DFT results

Task: estimate the PET-OMat-S (machine-learned potential) result for CrMo₂W₂C₅ in Pm (Amm2 configuration, 0% heteroatomic pairs).
Answer: relative energy vs. the Amm2 ordering with 25% heteroatomic pairs 2.504 meV per atom